DFT results

one rhenium atom on an unsupported, defect-free monolayer of 1T-PtSe2 by rev-vdW-DF2 on r2SCAN+rVV10 geometries (remark: the same calculation in r2SCAN+rVV10 missed its lab check; may not be converged; a second code binds it more weakly) → ETS − E_free atom for penetration through the sheet -3.64 eV